Relaxed structures from a DFT study of Sn on Si's site at the threading edge (a-type) dislocation in SiC (P63mc)

They can include metastable forms and reference structures, such as a clean host or a free molecule. Learned potentials proposed many of the starting structures, and made any amorphous part.

The defect in the dipole's cell (C240Si239Sn, charge -1, net moment 1 μB), relaxed in r2SCAN:
480
Lattice="13.9724 -16.1839 0.0157 16.7774 16.1839 -0.0009 0 0 10.0766" pbc="T T T"
Si 3.008 -3.274 0.006
Si 8.907 -3.335 0.008
Si 18.04 -3.056 0.01
Si 21.309 -2.9 0.013
Si 9.955 -0.527 0.005
Si 26.495 -0.409 0.017
Si 23.347 -0.296 0.042
Si 4.047 2.107 0.008
Si 7.652 2.095 0.02
Si 22.562 2.53 0.011
Si 21.184 5.187 0.01
Si 16.809 13.042 0
Si 4.809 -0.775 0.075
Si 7.116 -0.806 0.11
Si 19.15 -0.253 0.055
C 16.826 2.417 1.84
C 19.739 2.567 1.846
C 14.84 -13.969 1.9
C 10.422 -11.256 1.891
C 13.491 -11.28 1.898
C 16.626 -11.314 1.907
C 8.994 -8.601 1.885
C 12.035 -8.611 1.893
C 15.114 -8.594 1.9
C 18.233 -8.566 1.905
C 21.331 -8.538 1.907
C 7.483 -6.014 1.877
C 10.503 -5.969 1.887
C 13.53 -5.91 1.895
C 16.617 -5.851 1.898
C 19.76 -5.721 1.91
C 22.888 -5.737 1.906
C 5.959 -3.476 1.85
C 8.91 -3.37 1.884
C 3.023 -3.267 1.888
C 11.854 -3.229 1.894
C 14.888 -3.171 1.897
C 18.014 -3.068 1.898
C 24.613 -3.079 1.906
C 21.37 -2.875 1.904
C 7.3 -0.767 1.935
C 4.678 -0.684 1.926
C 1.836 -0.496 1.875
C 10.035 -0.549 1.884
C 12.969 -0.459 1.886
C 15.96 -0.392 1.88
C 26.537 -0.419 1.905
C 29.591 -0.448 1.899
C 23.478 -0.321 1.919
C 18.821 -0.11 1.864
C 4.102 2.096 1.895
C 7.504 2.055 1.902
C 10.775 2.212 1.889
C 28.509 2.246 1.894
C 13.876 2.298 1.875
C 25.49 2.303 1.886
C 22.58 2.469 1.875
C 5.818 4.814 1.892
C 8.975 4.886 1.898
C 12.099 4.976 1.887
C 15.151 5.043 1.875
C 24.184 5.018 1.883
C 18.156 5.105 1.873
C 21.181 5.129 1.88
C 22.722 7.644 1.879
C 10.464 7.678 1.89
C 13.558 7.701 1.884
C 16.609 7.718 1.88
C 19.65 7.689 1.879
C 21.2 10.213 1.875
C 18.177 10.329 1.883
C 12.052 10.388 1.887
C 15.136 10.377 1.885
C 16.817 13.029 1.887
C 13.762 13.059 1.888
Si 13.204 -14.864 2.528
Si 11.913 -12.167 2.526
Si 15.014 -12.186 2.524
Si 10.495 -9.498 2.525
Si 13.562 -9.499 2.526
Si 16.669 -9.494 2.525
Si 19.789 -9.507 2.524
Si 8.999 -6.866 2.524
Si 5.947 -6.825 2.523
Si 12.03 -6.842 2.525
Si 15.094 -6.79 2.525
Si 18.215 -6.709 2.527
Si 21.323 -6.669 2.529
Si 4.45 -4.253 2.515
Si 7.456 -4.298 2.516
Si 10.425 -4.217 2.521
Si 13.416 -4.121 2.524
Si 16.511 -4.041 2.53
Si 26.131 -4.007 2.533
Si 22.948 -3.89 2.538
Si 19.719 -3.827 2.538
Si 5.98 -1.775 2.51
Si 8.733 -1.625 2.52
Si 3.192 -1.506 2.533
Si 11.576 -1.441 2.519
Si 14.561 -1.378 2.52
Si 17.62 -1.287 2.53
Si 24.908 -1.306 2.539
Si 28.001 -1.349 2.532
Si 5.708 0.976 2.47
Si 9.289 1.173 2.503
Si 2.366 1.253 2.505
Si 12.443 1.317 2.51
Si 15.473 1.389 2.508
Si 23.928 1.445 2.53
Si 26.917 1.351 2.53
Si 18.361 1.593 2.497
Si 4.207 3.914 2.5
Si 7.42 3.894 2.498
Si 10.593 4.017 2.507
Si 13.682 4.088 2.508
Si 25.64 4.067 2.524
Si 16.69 4.165 2.508
Si 22.643 4.198 2.532
Si 19.682 4.27 2.523
Si 8.926 6.725 2.513
Si 12.032 6.779 2.513
Si 15.096 6.811 2.514
Si 18.126 6.837 2.518
Si 21.18 6.839 2.524
Si 24.227 6.752 2.524
Si 19.664 9.411 2.521
Si 10.471 9.504 2.515
Si 13.582 9.485 2.516
Si 16.638 9.469 2.518
Si 15.254 12.146 2.518
Si 18.267 12.077 2.521
Si 17.062 14.803 2.516
Si 21.747 -1.008 2.581
Si 21.108 1.589 2.578
C 5.962 -1.862 4.328
C 18.316 1.649 4.342
C 13.248 -14.868 4.427
C 11.933 -12.175 4.422
C 15.03 -12.191 4.424
C 10.502 -9.508 4.417
C 13.569 -9.507 4.422
C 16.674 -9.499 4.428
C 19.791 -9.524 4.433
C 9.002 -6.877 4.407
C 12.028 -6.855 4.416
C 5.946 -6.828 4.403
C 15.088 -6.803 4.425
C 18.214 -6.724 4.434
C 21.326 -6.688 4.436
C 4.444 -4.278 4.388
C 7.458 -4.327 4.392
C 10.422 -4.244 4.405
C 13.394 -4.137 4.419
C 16.489 -4.063 4.433
C 26.154 -4.011 4.435
C 22.974 -3.943 4.449
C 19.725 -3.847 4.444
C 8.764 -1.703 4.4
C 3.235 -1.526 4.408
C 11.543 -1.468 4.414
C 14.539 -1.395 4.414
C 28.038 -1.358 4.427
C 17.608 -1.331 4.384
C 24.918 -1.31 4.431
C 21.716 -1.205 4.439
C 5.647 1.057 4.414
C 9.262 1.172 4.42
C 2.401 1.258 4.416
C 12.388 1.304 4.414
C 26.956 1.343 4.424
C 15.418 1.371 4.405
C 23.947 1.42 4.417
C 21.07 1.662 4.396
C 4.21 3.922 4.41
C 7.41 3.865 4.413
C 10.578 4.004 4.411
C 13.66 4.073 4.408
C 25.653 4.053 4.419
C 16.666 4.167 4.404
C 22.654 4.202 4.409
C 19.662 4.327 4.398
C 8.921 6.707 4.416
C 12.028 6.766 4.413
C 15.089 6.809 4.408
C 21.181 6.85 4.401
C 24.232 6.751 4.409
C 18.114 6.85 4.401
C 19.662 9.407 4.399
C 10.481 9.483 4.42
C 13.59 9.48 4.413
C 16.642 9.471 4.406
C 15.278 12.141 4.411
C 18.285 12.07 4.401
C 17.108 14.789 4.412
Sn 19.523 -0.197 4.874
Si 14.867 -13.975 5.047
Si 10.43 -11.269 5.047
Si 13.502 -11.288 5.045
Si 16.631 -11.318 5.04
Si 8.995 -8.61 5.045
Si 12.037 -8.621 5.044
Si 15.114 -8.601 5.043
Si 18.234 -8.576 5.044
Si 21.331 -8.551 5.045
Si 7.481 -6.031 5.043
Si 10.498 -5.985 5.044
Si 13.521 -5.918 5.043
Si 16.607 -5.86 5.046
Si 22.905 -5.765 5.05
Si 19.757 -5.736 5.044
Si 5.956 -3.521 5.046
Si 8.902 -3.425 5.048
Si 3.047 -3.281 5.035
Si 11.83 -3.245 5.041
Si 14.862 -3.175 5.04
Si 17.988 -3.056 5.044
Si 4.795 -0.699 5.001
Si 12.93 -0.475 5.041
Si 15.985 -0.401 5.025
Si 26.567 -0.425 5.049
Si 23.427 -0.326 5.039
Si 7.5 2.013 5.037
Si 4.101 2.111 5.021
Si 10.757 2.203 5.034
Si 28.535 2.235 5.049
Si 13.854 2.275 5.033
Si 16.823 2.389 5.03
Si 22.555 2.446 5.039
Si 19.688 2.603 5.019
Si 5.818 4.803 5.029
Si 8.97 4.862 5.024
Si 12.094 4.959 5.029
Si 15.142 5.031 5.032
Si 24.186 5.011 5.045
Si 18.135 5.114 5.035
Si 21.177 5.127 5.035
Si 22.719 7.638 5.042
Si 10.468 7.659 5.031
Si 13.56 7.693 5.033
Si 16.606 7.717 5.035
Si 19.647 7.684 5.037
Si 21.197 10.2 5.04
Si 18.185 10.323 5.035
Si 12.063 10.382 5.036
Si 15.147 10.373 5.036
Si 16.847 13.022 5.036
Si 13.791 13.056 5.036
Si 24.633 -3.081 5.055
Si 21.412 -2.958 5.057
Si 7.279 -1.029 5.099
Si 9.975 -0.566 5.061
Si 1.91 -0.505 5.056
Si 29.643 -0.455 5.054
Si 25.496 2.281 5.053
C 14.859 -13.97 6.942
C 10.433 -11.252 6.933
C 13.498 -11.276 6.935
C 16.624 -11.312 6.935
C 9.003 -8.582 6.925
C 12.037 -8.602 6.931
C 15.113 -8.593 6.937
C 18.233 -8.581 6.943
C 21.332 -8.551 6.945
C 7.486 -6 6.917
C 10.496 -5.95 6.925
C 13.522 -5.902 6.933
C 16.614 -5.857 6.942
C 19.753 -5.747 6.945
C 5.955 -3.5 6.907
C 8.874 -3.353 6.914
C 3.041 -3.279 6.905
C 11.821 -3.222 6.926
C 14.868 -3.169 6.932
C 18.009 -3.078 6.947
C 5.134 -0.785 6.875
C 6.776 -0.81 6.888
C 9.815 -0.552 6.938
C 2.032 -0.51 6.938
C 12.884 -0.469 6.927
C 29.671 -0.453 6.942
C 15.933 -0.417 6.913
C 26.588 -0.423 6.939
C 23.531 -0.34 6.919
C 4.103 2.112 6.925
C 7.586 2.087 6.934
C 10.798 2.226 6.93
C 28.533 2.243 6.938
C 13.878 2.291 6.922
C 25.508 2.297 6.937
C 16.87 2.359 6.919
C 22.622 2.543 6.904
C 19.734 2.581 6.901
C 5.828 4.793 6.93
C 8.994 4.898 6.92
C 12.108 4.983 6.922
C 15.161 5.034 6.919
C 18.153 5.122 6.914
C 24.202 5.052 6.924
C 21.179 5.176 6.904
C 10.468 7.68 6.927
C 13.564 7.705 6.924
C 16.61 7.729 6.919
C 19.645 7.711 6.913
C 22.723 7.67 6.917
C 21.196 10.223 6.913
C 18.181 10.339 6.915
C 12.052 10.396 6.93
C 15.143 10.386 6.923
C 16.845 13.033 6.92
C 13.775 13.066 6.925
C 22.88 -5.741 6.952
C 24.596 -3.067 6.952
C 21.316 -2.889 6.965
C 18.985 -0.338 7.005
Si 4.581 -2.494 7.546
Si 17.345 0.572 7.533
Si 15.327 3.25 7.55
Si 13.348 -13.054 7.568
Si 16.516 -13.113 7.569
Si 11.983 -10.374 7.565
Si 15.077 -10.394 7.565
Si 18.226 -10.433 7.565
Si 8.957 -10.318 7.567
Si 7.488 -7.715 7.564
Si 10.519 -7.707 7.565
Si 13.565 -7.693 7.564
Si 16.66 -7.674 7.565
Si 19.775 -7.611 7.565
Si 22.876 -7.588 7.569
Si 5.957 -5.184 7.564
Si 8.965 -5.098 7.567
Si 11.97 -5.007 7.562
Si 15.027 -4.966 7.561
Si 18.135 -4.887 7.561
Si 24.485 -4.866 7.569
Si 21.311 -4.774 7.573
Si 7.345 -2.549 7.569
Si 10.253 -2.333 7.562
Si 13.267 -2.258 7.558
Si 16.345 -2.198 7.555
Si 26.247 -2.195 7.57
Si 19.512 -2.065 7.593
Si 23.064 -2.086 7.575
Si 3.755 0.338 7.565
Si 8.096 0.334 7.584
Si 0.554 0.442 7.56
Si 11.247 0.449 7.564
Si 14.319 0.509 7.551
Si 25.141 0.531 7.569
Si 28.198 0.475 7.57
Si 22.321 0.85 7.567
Si 20.111 0.907 7.607
Si 5.839 2.924 7.567
Si 9.129 3.089 7.554
Si 12.285 3.189 7.553
Si 27.061 3.167 7.569
Si 24.116 3.32 7.565
Si 18.248 3.386 7.557
Si 21.185 3.477 7.552
Si 7.388 5.773 7.551
Si 10.521 5.86 7.551
Si 13.614 5.916 7.552
Si 16.639 5.974 7.555
Si 19.654 5.992 7.558
Si 22.71 5.954 7.564
Si 21.187 8.509 7.559
Si 12.019 8.597 7.553
Si 15.095 8.614 7.555
Si 18.14 8.593 7.556
Si 19.727 11.159 7.556
Si 13.63 11.286 7.555
Si 16.701 11.263 7.555
Si 18.422 13.9 7.555
Si 15.375 13.958 7.554
C 8.948 -10.312 9.449
C 7.491 -7.698 9.444
C 5.962 -5.153 9.435
C 8.981 -5.08 9.45
C 4.523 -2.48 9.429
C 7.402 -2.507 9.435
C 3.566 0.366 9.434
C 8.289 0.373 9.44
C 11.349 0.472 9.446
C 14.395 0.53 9.443
C 17.445 0.612 9.431
C 12.319 3.209 9.45
C 15.359 3.279 9.43
C 24.091 3.323 9.439
C 18.295 3.393 9.423
C 21.203 3.527 9.418
C 13.624 5.931 9.446
C 16.652 5.982 9.44
C 19.661 6.012 9.437
C 22.718 5.974 9.44
C 21.193 8.523 9.441
C 15.093 8.622 9.447
C 18.137 8.602 9.444
C 19.714 11.165 9.446
C 16.685 11.273 9.449
C 18.372 13.912 9.446
C 15.33 13.966 9.45
C 14.432 -15.729 9.46
C 16.488 -13.105 9.472
C 13.313 -13.043 9.463
C 11.972 -10.364 9.458
C 15.067 -10.387 9.466
C 18.225 -10.435 9.472
C 10.521 -7.698 9.453
C 13.566 -7.683 9.461
C 16.663 -7.669 9.467
C 19.774 -7.604 9.473
C 22.874 -7.582 9.473
C 11.985 -4.991 9.457
C 15.043 -4.955 9.461
C 18.147 -4.881 9.465
C 24.472 -4.859 9.47
C 21.31 -4.774 9.48
C 10.301 -2.309 9.452
C 13.313 -2.242 9.456
C 16.39 -2.186 9.461
C 26.205 -2.188 9.47
C 19.578 -2.072 9.509
C 23.021 -2.084 9.48
C 25.028 0.546 9.466
C 28.122 0.485 9.463
C 20.421 0.899 9.477
C 22.046 0.851 9.46
C 5.841 2.883 9.464
C 9.158 3.107 9.462
C 27.03 3.181 9.455
C 7.387 5.774 9.458
C 10.529 5.873 9.455
C 12.015 8.606 9.452
C 13.613 11.294 9.451
Si 14.809 -13.965 10.086
Si 13.478 -11.269 10.085
Si 16.608 -11.306 10.086
Si 10.412 -11.243 10.084
Si 8.994 -8.577 10.083
Si 12.032 -8.593 10.083
Si 15.11 -8.583 10.083
Si 18.232 -8.573 10.083
Si 21.331 -8.54 10.085
Si 7.485 -5.979 10.082
Si 10.505 -5.942 10.082
Si 13.535 -5.888 10.081
Si 16.625 -5.839 10.08
Si 19.752 -5.74 10.087
Si 22.876 -5.732 10.085
Si 5.955 -3.437 10.065
Si 11.858 -3.202 10.083
Si 14.906 -3.146 10.081
Si 24.567 -3.051 10.088
Si 1.903 -0.5 10.068
Si 12.973 -0.447 10.078
Si 16.03 -0.384 10.075
Si 29.591 -0.444 10.089
Si 10.855 2.239 10.075
Si 13.939 2.307 10.066
Si 25.455 2.31 10.084
Si 28.482 2.251 10.085
Si 16.927 2.379 10.051
Si 19.817 2.574 10.08
Si 5.828 4.794 10.069
Si 9.009 4.912 10.074
Si 12.129 4.995 10.071
Si 15.183 5.044 10.067
Si 24.181 5.047 10.084
Si 18.181 5.116 10.075
Si 10.473 7.69 10.07
Si 13.568 7.713 10.071
Si 16.616 7.728 10.074
Si 19.65 7.719 10.079
Si 22.726 7.678 10.081
Si 21.201 10.241 10.079
Si 18.171 10.34 10.077
Si 12.041 10.406 10.071
Si 15.132 10.391 10.074
Si 13.741 13.076 10.075

The defect in the dipole's cell (C240Si239Sn, charge -2), relaxed in r2SCAN:
480
Lattice="13.9724 -16.1839 0.0157 16.7774 16.1839 -0.0009 0 0 10.0766" pbc="T T T"
Si 7.484 -5.982 0.006
Si 3.008 -3.278 0.006
Si 8.903 -3.333 0.009
Si 11.854 -3.198 0.009
Si 14.902 -3.141 0.009
Si 18.038 -3.047 0.018
Si 24.571 -3.047 0.013
Si 21.307 -2.885 0.019
Si 9.947 -0.523 0.006
Si 16.024 -0.38 0.007
Si 26.506 -0.407 0.016
Si 23.366 -0.294 0.042
Si 4.053 2.109 0.009
Si 7.651 2.1 0.021
Si 22.566 2.522 0.019
Si 19.821 2.556 0.01
Si 21.186 5.174 0.013
Si 19.652 7.71 0.004
Si 16.811 13.039 0.001
Si 13.745 13.076 -0.001
Si 4.805 -0.778 0.077
Si 7.109 -0.804 0.111
Si 19.149 -0.253 0.129
C 16.828 2.41 1.846
C 19.756 2.534 1.85
C 14.85 -13.968 1.898
C 10.429 -11.255 1.89
C 13.497 -11.278 1.897
C 16.631 -11.312 1.906
C 8.996 -8.601 1.885
C 12.036 -8.609 1.893
C 15.116 -8.592 1.9
C 18.235 -8.56 1.905
C 21.331 -8.53 1.908
C 7.482 -6.016 1.878
C 10.5 -5.967 1.888
C 13.526 -5.909 1.896
C 16.613 -5.847 1.899
C 19.76 -5.707 1.911
C 22.89 -5.726 1.907
C 5.956 -3.48 1.85
C 8.902 -3.366 1.886
C 3.023 -3.272 1.888
C 11.845 -3.227 1.897
C 14.877 -3.17 1.9
C 18 -3.059 1.903
C 24.626 -3.079 1.906
C 21.377 -2.847 1.903
C 7.284 -0.76 1.938
C 4.672 -0.689 1.926
C 1.84 -0.498 1.874
C 10.02 -0.545 1.885
C 12.947 -0.456 1.888
C 15.925 -0.396 1.882
C 26.566 -0.418 1.902
C 29.605 -0.448 1.897
C 23.542 -0.321 1.907
C 4.112 2.095 1.895
C 7.507 2.059 1.903
C 10.772 2.217 1.891
C 28.522 2.247 1.892
C 13.871 2.3 1.878
C 25.508 2.306 1.882
C 22.592 2.465 1.878
C 5.82 4.819 1.891
C 8.975 4.892 1.899
C 12.098 4.979 1.888
C 15.152 5.04 1.878
C 24.189 5.016 1.883
C 18.163 5.09 1.877
C 21.184 5.118 1.882
C 22.723 7.639 1.88
C 10.465 7.683 1.891
C 13.561 7.7 1.885
C 16.613 7.71 1.882
C 19.652 7.681 1.881
C 21.2 10.207 1.876
C 18.179 10.322 1.884
C 12.057 10.387 1.887
C 15.14 10.372 1.885
C 16.821 13.026 1.887
C 13.771 13.057 1.888
C 18.852 -0.136 1.951
Si 13.214 -14.864 2.526
Si 11.919 -12.166 2.525
Si 15.02 -12.185 2.522
Si 10.498 -9.498 2.525
Si 13.565 -9.497 2.525
Si 16.673 -9.489 2.525
Si 19.79 -9.499 2.524
Si 8.999 -6.868 2.524
Si 5.946 -6.832 2.523
Si 12.029 -6.841 2.525
Si 15.095 -6.786 2.526
Si 18.216 -6.696 2.527
Si 21.322 -6.654 2.528
Si 4.448 -4.26 2.516
Si 7.453 -4.301 2.517
Si 10.419 -4.214 2.523
Si 13.41 -4.119 2.526
Si 16.507 -4.031 2.533
Si 26.135 -4.007 2.533
Si 22.945 -3.867 2.538
Si 19.718 -3.791 2.538
Si 5.971 -1.781 2.511
Si 8.72 -1.619 2.521
Si 3.19 -1.512 2.533
Si 11.561 -1.438 2.521
Si 14.54 -1.375 2.523
Si 28.017 -1.35 2.531
Si 17.594 -1.262 2.535
Si 24.938 -1.305 2.536
Si 5.726 0.965 2.468
Si 9.29 1.181 2.504
Si 2.375 1.252 2.503
Si 12.44 1.319 2.512
Si 15.472 1.386 2.509
Si 23.945 1.445 2.521
Si 26.93 1.351 2.527
Si 18.368 1.559 2.502
Si 4.213 3.914 2.498
Si 7.422 3.899 2.498
Si 10.593 4.022 2.508
Si 13.682 4.087 2.51
Si 25.646 4.066 2.522
Si 16.694 4.152 2.511
Si 19.691 4.236 2.525
Si 22.648 4.182 2.531
Si 8.926 6.733 2.513
Si 24.228 6.746 2.523
Si 12.032 6.782 2.514
Si 15.098 6.805 2.515
Si 18.131 6.821 2.52
Si 21.181 6.825 2.525
Si 19.665 9.401 2.522
Si 10.47 9.512 2.515
Si 13.584 9.483 2.516
Si 16.64 9.461 2.519
Si 15.258 12.142 2.518
Si 18.268 12.07 2.521
Si 17.069 14.8 2.516
Si 21.794 -0.928 2.572
Si 21.133 1.501 2.561
C 5.957 -1.866 4.329
C 18.299 1.661 4.348
C 13.257 -14.868 4.426
C 11.939 -12.175 4.421
C 15.036 -12.19 4.423
C 10.505 -9.508 4.416
C 13.571 -9.506 4.421
C 16.676 -9.496 4.427
C 19.792 -9.518 4.433
C 9.001 -6.878 4.408
C 12.026 -6.854 4.417
C 5.946 -6.833 4.404
C 15.085 -6.802 4.426
C 18.215 -6.716 4.434
C 21.326 -6.679 4.436
C 4.444 -4.284 4.389
C 7.455 -4.329 4.393
C 10.415 -4.242 4.406
C 13.386 -4.136 4.421
C 16.479 -4.065 4.436
C 26.162 -4.013 4.435
C 22.982 -3.942 4.449
C 19.724 -3.825 4.444
C 8.752 -1.698 4.402
C 3.233 -1.531 4.408
C 11.527 -1.465 4.416
C 14.511 -1.392 4.419
C 28.053 -1.359 4.427
C 17.539 -1.335 4.39
C 24.946 -1.309 4.43
C 21.785 -1.208 4.417
C 5.657 1.05 4.414
C 9.258 1.177 4.421
C 2.409 1.256 4.415
C 12.38 1.308 4.416
C 26.965 1.343 4.422
C 15.407 1.371 4.409
C 23.955 1.419 4.412
C 21.062 1.654 4.39
C 4.214 3.922 4.409
C 7.411 3.87 4.413
C 10.576 4.009 4.412
C 13.657 4.074 4.41
C 25.659 4.053 4.417
C 16.66 4.169 4.407
C 22.657 4.196 4.409
C 19.663 4.318 4.4
C 8.921 6.714 4.417
C 24.234 6.748 4.409
C 12.028 6.769 4.414
C 15.088 6.808 4.41
C 18.115 6.844 4.403
C 21.183 6.842 4.402
C 19.663 9.4 4.4
C 10.484 9.485 4.42
C 13.592 9.479 4.414
C 16.644 9.466 4.407
C 15.283 12.138 4.411
C 18.286 12.065 4.401
C 17.114 14.787 4.412
Sn 19.491 -0.207 4.791
Si 14.874 -13.974 5.046
Si 10.432 -11.271 5.045
Si 13.506 -11.288 5.043
Si 16.635 -11.315 5.038
Si 8.995 -8.613 5.044
Si 12.037 -8.62 5.044
Si 15.115 -8.598 5.043
Si 18.236 -8.567 5.043
Si 21.332 -8.54 5.045
Si 7.48 -6.034 5.043
Si 10.496 -5.984 5.044
Si 13.519 -5.916 5.044
Si 16.605 -5.855 5.047
Si 22.909 -5.756 5.049
Si 19.758 -5.716 5.042
Si 5.953 -3.524 5.047
Si 8.896 -3.422 5.049
Si 3.047 -3.287 5.035
Si 11.824 -3.241 5.042
Si 14.855 -3.17 5.041
Si 17.969 -3.038 5.046
Si 4.79 -0.703 5
Si 12.917 -0.473 5.043
Si 15.966 -0.406 5.03
Si 26.579 -0.426 5.047
Si 23.441 -0.333 5.03
Si 7.504 2.017 5.037
Si 4.109 2.109 5.019
Si 10.756 2.207 5.036
Si 28.541 2.234 5.047
Si 13.851 2.275 5.035
Si 25.498 2.279 5.048
Si 16.816 2.389 5.036
Si 22.547 2.43 5.03
Si 19.685 2.587 5.022
Si 5.82 4.808 5.028
Si 8.97 4.869 5.025
Si 12.094 4.961 5.03
Si 15.142 5.03 5.034
Si 24.186 5.003 5.044
Si 18.137 5.103 5.036
Si 21.177 5.114 5.035
Si 22.72 7.631 5.042
Si 10.47 7.664 5.031
Si 13.562 7.693 5.034
Si 16.608 7.71 5.036
Si 19.648 7.674 5.038
Si 21.197 10.193 5.04
Si 18.186 10.317 5.036
Si 12.066 10.384 5.036
Si 15.15 10.37 5.036
Si 16.85 13.018 5.036
Si 13.797 13.056 5.035
Si 24.64 -3.077 5.053
Si 21.426 -2.931 5.05
Si 7.267 -1.02 5.097
Si 9.966 -0.563 5.062
Si 1.912 -0.507 5.056
Si 29.65 -0.457 5.053
C 14.865 -13.969 6.94
C 10.437 -11.252 6.931
C 13.502 -11.275 6.933
C 16.627 -11.309 6.934
C 9.004 -8.584 6.925
C 12.038 -8.6 6.931
C 15.114 -8.59 6.937
C 18.234 -8.575 6.943
C 21.333 -8.544 6.945
C 7.485 -6.002 6.918
C 10.494 -5.949 6.926
C 13.52 -5.9 6.934
C 16.612 -5.853 6.944
C 19.753 -5.737 6.945
C 5.954 -3.502 6.908
C 8.87 -3.351 6.915
C 3.041 -3.283 6.905
C 11.815 -3.219 6.927
C 14.861 -3.166 6.934
C 5.131 -0.787 6.875
C 6.771 -0.81 6.889
C 2.036 -0.511 6.938
C 9.806 -0.548 6.94
C 12.873 -0.465 6.93
C 29.679 -0.453 6.941
C 15.92 -0.414 6.921
C 26.6 -0.422 6.937
C 23.544 -0.338 6.916
C 4.108 2.112 6.924
C 7.585 2.09 6.934
C 10.794 2.23 6.931
C 28.54 2.244 6.935
C 13.873 2.293 6.925
C 25.515 2.297 6.933
C 16.865 2.357 6.926
C 22.624 2.537 6.9
C 19.735 2.571 6.908
C 5.83 4.798 6.93
C 8.993 4.903 6.921
C 12.107 4.986 6.923
C 15.16 5.033 6.922
C 24.205 5.049 6.923
C 18.154 5.116 6.916
C 21.181 5.168 6.905
C 10.469 7.684 6.928
C 13.565 7.705 6.925
C 16.612 7.725 6.92
C 19.647 7.705 6.914
C 22.725 7.665 6.918
C 21.197 10.218 6.914
C 18.182 10.334 6.916
C 12.055 10.397 6.93
C 15.146 10.384 6.924
C 16.848 13.03 6.92
C 13.781 13.065 6.925
C 22.883 -5.736 6.951
C 18.001 -3.074 6.951
C 24.604 -3.065 6.951
C 21.322 -2.879 6.963
C 18.978 -0.34 6.979
Si 4.579 -2.497 7.546
Si 17.347 0.566 7.539
Si 13.352 -13.053 7.566
Si 16.521 -13.111 7.567
Si 11.986 -10.373 7.564
Si 15.08 -10.391 7.564
Si 18.228 -10.427 7.565
Si 8.958 -10.322 7.566
Si 7.487 -7.719 7.565
Si 10.519 -7.707 7.565
Si 13.566 -7.69 7.564
Si 16.66 -7.667 7.565
Si 19.777 -7.599 7.565
Si 22.877 -7.58 7.569
Si 5.957 -5.187 7.564
Si 8.963 -5.098 7.568
Si 11.969 -5.004 7.563
Si 15.025 -4.961 7.563
Si 18.133 -4.877 7.563
Si 24.488 -4.861 7.569
Si 21.313 -4.759 7.572
Si 7.342 -2.547 7.57
Si 10.249 -2.33 7.564
Si 13.263 -2.254 7.56
Si 16.339 -2.193 7.56
Si 26.252 -2.193 7.569
Si 23.069 -2.08 7.575
Si 19.504 -2.049 7.594
Si 3.757 0.339 7.565
Si 8.091 0.337 7.585
Si 0.559 0.443 7.559
Si 11.241 0.452 7.565
Si 14.314 0.51 7.555
Si 25.149 0.531 7.565
Si 28.204 0.475 7.569
Si 22.322 0.843 7.566
Si 20.108 0.887 7.606
Si 5.841 2.929 7.567
Si 9.129 3.094 7.555
Si 12.285 3.191 7.555
Si 15.328 3.247 7.555
Si 27.065 3.166 7.566
Si 24.116 3.313 7.563
Si 18.25 3.375 7.562
Si 21.186 3.465 7.554
Si 7.389 5.78 7.551
Si 10.522 5.864 7.551
Si 13.616 5.915 7.554
Si 22.711 5.946 7.565
Si 16.642 5.967 7.558
Si 19.657 5.982 7.56
Si 21.188 8.502 7.56
Si 12.021 8.599 7.554
Si 15.098 8.61 7.556
Si 18.142 8.586 7.557
Si 19.728 11.153 7.557
Si 13.633 11.286 7.555
Si 16.703 11.259 7.555
Si 18.423 13.898 7.555
Si 15.379 13.957 7.554
C 8.951 -10.313 9.449
C 7.491 -7.701 9.444
C 5.961 -5.155 9.436
C 4.521 -2.482 9.429
C 7.398 -2.505 9.436
C 3.568 0.367 9.434
C 8.28 0.376 9.441
C 11.339 0.476 9.447
C 14.384 0.534 9.446
C 17.445 0.608 9.442
C 15.358 3.277 9.434
C 24.096 3.319 9.437
C 18.298 3.385 9.428
C 21.206 3.517 9.42
C 13.625 5.931 9.448
C 16.655 5.976 9.443
C 19.664 6.005 9.439
C 22.719 5.969 9.441
C 21.194 8.518 9.442
C 15.096 8.619 9.449
C 18.14 8.597 9.445
C 19.715 11.161 9.446
C 16.688 11.27 9.449
C 18.375 13.911 9.446
C 15.336 13.966 9.449
C 14.439 -15.727 9.458
C 16.494 -13.102 9.47
C 13.322 -13.041 9.461
C 11.976 -10.363 9.457
C 15.071 -10.384 9.465
C 18.228 -10.43 9.472
C 10.521 -7.697 9.453
C 13.567 -7.681 9.461
C 16.663 -7.666 9.467
C 19.774 -7.597 9.472
C 22.875 -7.577 9.474
C 8.978 -5.079 9.451
C 11.982 -4.989 9.459
C 15.04 -4.952 9.462
C 18.145 -4.877 9.466
C 24.477 -4.856 9.47
C 21.312 -4.767 9.479
C 10.295 -2.306 9.453
C 13.306 -2.239 9.458
C 16.382 -2.184 9.464
C 26.213 -2.187 9.469
C 19.574 -2.069 9.517
C 23.03 -2.082 9.478
C 25.045 0.549 9.459
C 28.134 0.487 9.461
C 22.052 0.845 9.463
C 20.421 0.879 9.483
C 5.843 2.887 9.464
C 9.155 3.111 9.462
C 12.316 3.212 9.452
C 27.039 3.182 9.452
C 7.388 5.78 9.458
C 10.529 5.877 9.456
C 12.018 8.607 9.453
C 13.618 11.293 9.451
Si 14.816 -13.963 10.085
Si 13.483 -11.267 10.083
Si 16.613 -11.302 10.085
Si 10.417 -11.243 10.083
Si 8.995 -8.579 10.083
Si 12.034 -8.592 10.083
Si 15.113 -8.579 10.083
Si 18.234 -8.565 10.083
Si 21.332 -8.532 10.086
Si 10.504 -5.941 10.083
Si 13.534 -5.885 10.082
Si 16.625 -5.833 10.082
Si 19.753 -5.727 10.088
Si 22.876 -5.722 10.086
Si 5.953 -3.44 10.065
Si 1.906 -0.5 10.068
Si 12.965 -0.443 10.081
Si 29.598 -0.444 10.088
Si 10.853 2.243 10.076
Si 13.938 2.307 10.07
Si 25.462 2.31 10.08
Si 28.49 2.252 10.083
Si 16.93 2.371 10.06
Si 5.83 4.8 10.068
Si 9.009 4.917 10.075
Si 12.129 4.997 10.072
Si 15.185 5.039 10.071
Si 24.183 5.041 10.084
Si 18.185 5.104 10.079
Si 10.473 7.695 10.071
Si 13.569 7.712 10.072
Si 16.619 7.72 10.076
Si 22.726 7.671 10.082
Si 21.201 10.235 10.079
Si 18.172 10.334 10.078
Si 12.043 10.408 10.072
Si 15.134 10.388 10.075
